Simulation summary

At the PET-OMAD-S (machine-learned potential) level, Zn4Hg3Se3Te4 [R3m] shows a heat of formation of -0.32 eV/atom.